tetragonal N2 Sr2 Zn1 (space group I4/mmm), Li_Zn center by DD-RSH-CAM => (0/-1) defect level above the top of the valence band 0.83 eV, (0/-1) defect level below the bottom of the conduction band 1.16 eV
orthorhombic Br1 Cl1 Ni2 Te2 (space group Pmm2) by r2SCAN+rVV10 => layer exfoliation energy 20.5 meV/Å^2, exfoliation energy per atom 64 meV/atom, density of states D(EF) of the free-standing layer 0.34 per eV per atom, vacuum level difference between the two sides of the monolayer 0.51 eV, single-layer total magnetization 0.23 μB per formula unit